Calculated properties

* bulk AlAs (F-43m) in which Be substitutes for 6.25% of the Al (N_Be = 1.4×10²¹ cm⁻³), neutral dopants in a periodic supercell, undoped r2SCAN lattice parameters, without SOC: HSE06 on r²SCAN geometries (remark: not checked against measurements) Fermi level below the valence band edge 0.239 eV, Fermi level below the conduction band edge 2.278 eV
* reaction Ru(CH2CHCHCH2)(PhEt)* → Ru(PhEt)* + CH2CHCHCH2* on Ru(0001) precovered with 7.5 CO per nm², 1.59 nm² cell, PhEt: ethylbenzene: harmonic transition-state theory on rev-vdW-DF2 (remark: this method missed its lab check on clean surfaces' barriers; an adsorbate's ring lies on the surface, and has nearly left its metal; an adsorbed state may be short-lived; a lower path may have been missed; only an estimate, as no saddle converged; may be too fast, as any rise to the separated fragments isn't counted) log10 of the forward rate constant in s⁻¹ (200 °C) -2.9, log10 of the forward rate constant in s⁻¹ (300 °C) 0.7, log10 of the forward rate constant in s⁻¹ (400 °C) 3.2
* rs-Al₀.₇₅Sc₀.₂₅N with 4.17 cation% Zn and 4.17 cation% Si, 0 GPa, Al₃₂Sc₁₂Si₂Zn₂N₄₈ quasirandom supercell, single configuration: r²SCAN+rVV10 (remark: this method missed its lab check) energy relative to the wurtzite phase 202.2 meV per formula unit
* ZnTe in #216, interstitial hydrogen at the 30° Shockley partial with an tellurium core, dislocation with b = 1/6⟨112⟩ and u = ⟨110⟩ on the (111) slip plane, lowest-energy core found, one defect per 17.3 Å of dislocation: r2SCAN distance from H to its nearest atom (in the bulk, charge +1) 1.69 Å, Löwdin charge of H (in the bulk, charge +1) -0.10 e
* neutral hydrolysis of the Si–H bond of SiGe in aqueous media (cluster model: SiH(GeH₃)(OH)–H), alternative direct route with no adduct rather than the lowest route found, in neat water with 3 additional explicit waters: LC-ωPBE-D3(BJ)/SMD//B3LYP-D4 (remark: this method missed its lab check) Gibbs energy barrier at 25 °C (largest rise from the reactants or any minimum reached first) 108.5 kJ/mol
* Rh(CH₂CHCH₂) adsorbed on the Si-terminated (011) surface of MnP-type RhSi (axes b < a < c) with 6.3 Cl per nm² adsorbed beforehand, A = 1.58 nm²: r²SCAN+rVV10//rev-vdW-DF2 (remark: the same calculation in rev-vdW-DF2 missed its lab check on clean surfaces) formation energy (against Rh(s), CH4(g) and H2(g)) 2.47 eV, change in adsorption energy from the clean surface (positive if weaker) 0.18 eV
* hexagonal GaN, Mn_Ga–Ca_Ga center, charge 0, spin 3/2, about Cs symmetry, nucleus: Ga with 4 N at 1.92 to 1.97 Å, 3.23 Å from the atom with the most spin, mean of 2 alike: r²SCAN on HSE06 geometries net spin on the atom (in its Voronoi cell) 0.014 electrons
* α-cristobalite SiO2(101) with 4.9 single silanols per nm², reaction O-H* + SiH3(NEt2) → O-SiH3* + HNEt2 (first ligand exchange), 1.63 nm² cell: transition-state theory on HSE06-D3(BJ)//r²SCAN+rVV10 with a CCSD(T) cluster correction (remark: r2SCAN+rVV10 missed its lab check on barriers) log10 of the rate constant of crossing the barrier in s⁻¹ (from the adsorbed state, 100 °C) 7.1, log10 of the rate constant of crossing the barrier in s⁻¹ (from the adsorbed state, 200 °C) 8.1, log10 of the rate constant of crossing the barrier in s⁻¹ (from the adsorbed state, 300 °C) 8.8, log10 of the rate constant of crossing the barrier in s⁻¹ (from the adsorbed state, 400 °C) 9.2
* hydroxylated α-Al2O3(0001), with 15.3 bridging OH per nm², reaction O-Ti(OiPr)3* + H2O → O-Ti(OH)(OiPr)2* + iPrOH (co-reactant's ligand exchange; following O-H* + Ti(OiPr)4 → O-Ti(OiPr)3* + iPrOH; the grafted Ti is bonded to one O and two OH of the surface), 1.37 nm² cell: HSE06-D3(BJ)//r²SCAN+rVV10 (remark: r2SCAN+rVV10 missed its lab check on barriers) activation barrier (from the adsorbed state) 1.19 eV, transition-state energy (relative to the separated reactants) 0.48 eV, reverse barrier (from the adsorbed products) 0.79 eV, overall barrier (largest rise from any state to a later one, desorption included) 1.19 eV
* zinc-blende CdTe in F-43m, Ti on Cd's site, net spin 1 μB at charge +1 and 2 μB at charge 0: HSE06 (remark: such energies were too low in their lab check) vertical emission energy if radiative (electron capture at charge +1) 0.53 eV, vertical photoionization energy (electron release from charge 0) 1.05 eV, vertical emission energy if radiative (hole capture at charge 0) 0.47 eV, vertical photoionization energy (hole release from charge +1) 0.98 eV
* bare anatase TiO2(101), surface Ti atom (bonded to 5 O, and to I of the adsorbate; 0.8 Å below the adsorbate-free surface's top heavy atom; one of 2 alike) beside intact adsorbed SiH2I2, coverage 0.86 per nm²: HSE06 ΔSCF on r²SCAN+rVV10 geometries (remark: its lab check passed, but had no case like this; at best metastable, as a reacted form is lower; less sure for a transition metal in a compound) core-level Ti 2p3/2 binding-energy shift (relative to the substrate's own line) -0.21 eV
* hydrogen interstitial (H_i) in amorphous In-Sb oxide with In:Sb = 5:1, averaged over sites: DD-PBE0 (remark: a learned potential made the glass; not checked against measurements; in r2SCAN it would probably ionise first at some sites) lowest single-hop barrier (charge -1, H moves among the metals) 0.56 eV
* IrSi in Pnma, interstitial In: PBEsol on r²SCAN geometries (remark: not checked against measurements; it pushes an atom of Ir off its site) solution energy (against bulk In) 3.04 eV
* the reaction Ir(EtCp)(cod)* → Ir(cyclo[C(CHCH3)CHCHCHCH])(cod)* + H* on Ir(211) precovered with 7.7 NH per nm², 1.82 nm² cell, cod: 1,5-cyclooctadiene: RPBE//rev-vdW-DF2 energy of the transition state relative to the gas-phase reactant 2.19 eV
* amorphous InGaZnO4 (cooled at 270 K/ps), Ga atom (with a share of the trapped electrons; neighbours O at 1.86, 1.86 and 1.87 Å; nearest metal Zn at 2.53 Å; 1.71 Å from the defect) at an O vacancy with one H 2.1 Å away (charge -1; as H on metal; the missing O was bonded to 1 Ga and 3 Zn; the metals nearest to the vacant site are Ga at 1.7 Å, Zn at 1.8 Å, Zn at 2.0 Å, Zn at 2.6 Å and Zn at 2.7 Å): r2SCAN (remark: not checked against measurements; a learned potential made the glass; it may ionize in a larger cell; metals trap two of the electrons, and in HSE06 such forms are almost never as stable as charge +1; includes a lasting rearrangement of the glass; without the cell's charged background, about 0.2 eV higher per unit of positive charge; with the core hole its sign may differ) initial-state Ga 1s binding-energy shift (relative to its element's mean in the defect-free film) -0.35 eV, initial-state Ga 1s binding-energy shift (relative to the same atom without the defect) -0.07 eV
* the third transition state in the aqueous cleavage of the Si-O bond of Si(OH)3-OH by H3PO4, 2 further explicit waters, etchant at 1 mol/L, associative path; at this point: Si-O breaks: B3LYP-D4/C-PCM Si-O distance (bond to the leaving group) 2.251 Å, magnitude of the imaginary frequency 74 cm-1
* m-HfO₂, Sr_Hf–C_O center, charge -2, on the O site with 3 Hf at 2.04 to 2.14 Å, atom: C with 1 O at 1.61 Å, 3 Hf at 2.08 to 2.39 Å and 1 Sr at 2.63 Å, part of the defect: r²SCAN ΔSCF (remark: such values missed their lab check) core-level C 1s binding-energy shift (relative to interstitial C at charge +4) -10.11 eV, initial-state part of the C 1s shift (relative to interstitial C at charge +4) -8.95 eV, final-state (screening) part of the C 1s shift (relative to interstitial C at charge +4) -1.16 eV
* V_Sn center (V = vanadium) in free-standing monolayer SnS₂ (1T polytype): HSE06 (remark: a hybrid suits the metal reservoir poorly; not checked against measurements) formation energy when neutral (from bcc V and α-Sn) -1.19 eV
* a-In–Ga–Zn–O with cation ratio In:Ga:Zn = 1:3:6, Zn atom (bonded to 4 O; 2.95 Å from the defect) at an O vacancy holding one H (charge -1; as H on metal; the missing O was bonded to 1 In, 1 Ga and 2 Zn; nearest metals Zn at 1.6 Å, Zn at 1.8 Å, Ga at 2.2 Å, In at 2.3 Å and Zn at 2.6 Å): r2SCAN (remark: not checked against measurements; a learned potential made the glass; it may ionize in a larger cell; metals trap two of the electrons, and in HSE06 such forms are almost never as stable as charge +1; without the cell's charged background, about 0.2 eV higher per unit of positive charge; with the core hole its sign may differ) initial-state Zn 1s binding-energy shift (relative to its element's mean in the defect-free film) 0.07 eV, initial-state Zn 1s binding-energy shift (relative to the same atom without the defect) -0.18 eV
* a-In–Ga–Zn–O with cation ratio In:Ga:Zn = 1:1:4, In atom (with a share of the trapped electrons; neighbours O at 2.15, 2.23, 2.29 and 2.31 Å; nearest metal Zn at 2.72 Å; 1.51 Å from the defect) at an O vacancy (charge 0; the missing O was bonded to 2 In and 2 Zn; nearest metals In at 1.5 Å, Zn at 1.8 Å, Zn at 2.2 Å, Ga at 3.0 Å and In at 3.1 Å): r2SCAN (remark: not checked against measurements; a learned potential made the glass; with the core hole its sign may differ) initial-state In 1s binding-energy shift (relative to its element's mean in the defect-free film) -0.03 eV, initial-state In 1s binding-energy shift (relative to the same atom without the defect) 0.27 eV
* Si(100)-(2×1) with the dangling bond of every dimer atom saturated by one H, surface Si atom (bonded to 3 Si, and to Co of the adsorbate; level with the adsorbate-free surface's top heavy atom) beside the adsorbed product of the step Si-H* + CoCp(CO)2 → Si-Co(CO)2* + CpH, 0.85 nm⁻² coverage: r²SCAN+rVV10 (remark: the product may have lower forms) shortest bond length Si-Si 2.36 Å, longest bond length Si-Si 2.40 Å, bond length Si-Co (to the adsorbate) 2.25 Å
* TiN in #225, decohesion at a (100) layer of chromium atoms substituting for titanium, areal density of Cr 2.79 per nm² (1 every 4 planar primitive cells), neutral cell, cut across a 2.12 Å interlayer gap, mixed Ti/N termination on each face: r²SCAN+rVV10 on r²SCAN geometries (remark: not checked against measurements) change in the relaxed work of separation per Cr atom (its segregation energy from the crystal to the new surface, negative if it embrittles) -0.16 eV, relative change in the relaxed work of separation (from the pure crystal's) -2.0 %, relaxed work of separation (both faces together) 3.51 J/m²
* amorphous In-Ga-Zn oxide (In:Ga:Zn = 2:3:1), O atom (bonded to 1 Ga and 2 Zn; to 1 In, 1 Ga and 2 Zn without the defect; 3.14 Å from the defect) at interstitial H (charge -1; as a hydroxyl; nearest metals Ga at 2.3 Å, Zn at 2.5 Å, In at 2.6 Å, Ga at 3.1 Å and In at 3.1 Å): HSE06 on r²SCAN geometries (remark: such values missed their lab check; a learned potential made the glass; metals trap two of the electrons, and in HSE06 such forms are almost never as stable as charge +1; includes a lasting rearrangement of the glass; the sign means little, as η is near 1) quadrupole coupling C_Q of ¹⁷O 4.02 MHz
* bare C54-phase TiSi₂(001), O atom (bonded to C; O-C 1.14 Å) of intact adsorbed Mo(CO)6, 0.64 nm⁻² coverage: r²SCAN on r²SCAN+rVV10 geometries (remark: the thin slab distorts; the surface is metastable, as it has a lower form; at best metastable, as a reacted form is lower) Bader charge of O (ground state) -1.14 e, Bader charge of O (with the core hole, counting its charge) -0.74 e, adsorbate's gain of Bader electrons with the core hole (which overstates the charge transfer) 0.85
* gaseous W(iPr)F5, name: pentafluoro(isopropyl)tungsten: binary-encounter-Bethe (BEB) theory on G0W0 levels//ωB97X-D3(BJ) (remark: not checked against measurements) electron-impact ionization rate coefficient (Maxwellian electrons, kT = 2 eV) 1.2e-16 m³/s, electron-impact ionization rate coefficient (Maxwellian electrons, kT = 3 eV) 1.5e-15 m³/s, electron-impact ionization rate coefficient (Maxwellian electrons, kT = 5 eV) 1.4e-14 m³/s, electron-impact ionization rate coefficient (Maxwellian electrons, kT = 10 eV) 9.2e-14 m³/s
* amorphous In-Ga oxide (In:Ga = 1:2), O atom (bonded to 3 Ga; 3.16 Å from the defect) at interstitial H (charge +1; as a hydroxyl; nearest metals Ga at 2.5 Å, Ga at 2.7 Å, Ga at 2.7 Å, In at 2.7 Å and Ga at 3.3 Å): LAK on r²SCAN geometries (remark: such values missed their lab check; a learned potential made the glass) quadrupole coupling C_Q of ¹⁷O 6.07 MHz
* monoclinic ZrO2 in P21/c, Ti on Zr's site next to interstitial F, in its lowest form at each charge: HSE06 (remark: not checked against measurements) transition level above valence band (-1/-2) 3.92 eV, pressure coefficient of the transition level's height above the valence band (-1/-2) 17 meV/GPa, pressure coefficient of the transition level's depth below the conduction band (-1/-2) -21 meV/GPa
* RuAl(110)/FE-Hf₀.₅Zr₀.₅O₂(001) (Pca2_1)/RuAl(110) junction at zero bias (short circuit), 8 cation planes thick, ordered alloy, CsCl-type RuAl strained to fit the film, abrupt single-domain model, polarization counted from cubic fluorite, with 1/2 O removed and 1/2 N added for each outermost cation at its top interface, at the bottom electrode: spin-polarized r²SCAN+rVV10 on geometries relaxed without spin (remark: the same calculation in r2SCAN+rVV10 missed its lab check; includes any change in the interface's bonding) change in the electron barrier on polarization switching (pointing away from the electrode minus toward it) -0.02 eV
* Co-doped layered hexagonal ZnO (16.7% of cation sites, layers held flat), 0 GPa, Zn₄₀Co₈O₄₈ quasirandom supercell, single configuration: r²SCAN+rVV10 effective coordination number of Zn 4.5, mean bond length of Zn 2.025 Å, effective coordination number of Co 4.5, mean bond length of Co 2.028 Å, effective coordination number of O 4.5, mean bond length of O 2.025 Å
* one Cd atom on an ideal, vacancy-free GaSe ML membrane (freestanding), in its adsorbed configuration: r²SCAN+rVV10 Bader charge of Cd 0.05 e, Hirshfeld moment of Cd 0.00 μB, net spin moment 0.0 μB, shortest Cd-Se distance 3.69 Å
* cleavage of iodine from surface-bound SiClI, with SiCl and I both staying adsorbed, on Mo₅Si₃(110) terminated by silicon: RPBE//rev-vdW-DF2 activation barrier from the adsorbed reactant 0.34 eV
* atomic Pt adsorbate on Si-terminated PtSi(011), indexed with b < a < c, with a preadsorbed Si density of 15.8 per nm², A = 1.58 nm²: rev-vdW-DF2 (remark: the surface itself rearranges; the search may have missed a lower arrangement of the layer) net Bader charge on the adsorbate -1.16 e, work function change on adsorption 0.03 eV, highest harmonic wavenumber of the adsorbate 124 cm-1